Computed values

We ran r2SCAN on Hf2Pd2GaBi [I-42d] and found that its bulk elastic modulus is 127 GPa. When Mg2In5 [P4/mbm] is calculated with r2SCAN, the absorptive part of the interband relative permittivity at 0.5 eV is 171, the absorptive part of the interband relative permittivity at 0.75 eV is 70, the absorptive part of the interband relative permittivity at 1 eV is 53, the absorptive part of the interband relative permittivity at 1.25 eV is 47, the absorptive part of the interband relative permittivity at 1.5 eV is 25 and the absorptive part of the interband relative permittivity at 2 eV is 15. When C11H18O3S2 [P21] is calculated with r2SCAN+rVV10, the hull distance is 157 meV/atom, the atomisation energy per atom is 4.40 eV/atom and the crystal density is 1.47 g cm⁻³. We ran r2SCAN on VAl [Pmma] and found that its ⟨ε_2^inter⟩ (800–2500 nm) is 37. When Zr2Pd4Al3 [C2/m] is calculated with r2SCAN, the PDOS(E_F) of zirconium 4d orbitals per eV per atom of Zr is 0.90, the PDOS(E_F) of palladium 4d orbitals per eV per atom of Pd is 0.26 and the PDOS(E_F) of aluminum 3p orbitals per eV per atom of Al is 0.33. When YCuSnSe3 [P21/m] is calculated with r2SCAN, the calculated a_V (lowest direct gap) is -0.47 eV and the K is 37.5 GPa. We ran r2SCAN+U on Ti6O11 [P-1] and found that its enthalpy of formation is -3.2 eV/atom. When Ra4SbBr4 [C2/m] is calculated with r2SCAN+rVV10, the absorptive part of the interband relative permittivity at 0.5 eV is 2.5, the absorptive part of the interband relative permittivity at 0.75 eV is 2.3, the absorptive part of the interband relative permittivity at 1 eV is 1.8, the absorptive part of the interband relative permittivity at 1.25 eV is 2.2, the absorptive part of the interband relative permittivity at 1.5 eV is 1.3 and the absorptive part of the interband relative permittivity at 2 eV is 0.98. We ran r2SCAN on YMg14Mn [Amm2] and found that its density of states at the Fermi level is 0.47 per eV per atom. We ran r2SCAN+U on Sr2CoTaO6 [Fm-3m] and found that its conduction-band effective mass is 0.70 mₑ. When Ba6Pt2AgAu [R3] is calculated with r2SCAN, the atomic volume is 42 Å³ per atom. We ran r2SCAN+rVV10 on C5H8Cl3MnNO [P21/c] and found that its largest sphere-integrated spin magnetisation is 4.23 μ_B, its avg. spin splitting (VBM − 1 eV to VBM) is 0.001 eV, its mean spin-splitting energy over the first 1 eV of the unoccupied bands is 0.002 eV and its energy of the lowest competing magnetic order relative to the lowest altermagnetic order is 0.0 meV per magnetic atom.